Task: estimate the DFT-r2SCAN result for TiRu2RhAl2 (space group Cmmm, #65) (-1.2% uniaxial strain parallel to [010]).
Answer: calculated band-gap energy 0.00 eV